With rev-vdW-DF2//r2SCAN+rVV10, we obtain for the reaction MoCl5 → MoCl4* + Cl* at a full inhibitor layer of butanethiol (bound by BuSH → C4H9S* + ½ H2; 5.7 per nm²) on clean Ru(0001) (cell footprint 1.57 nm²) (remark: not checked against measurements; its electronic state is in doubt; the inhibitors move aside, over an unknown barrier; the top may be a constrained point on the way into the layer) a saddle-point energy relative to the isolated reactants of 1.35 eV and an ETS(inhibited) − ETS(uninhibited), each at its best site of 6.43 eV.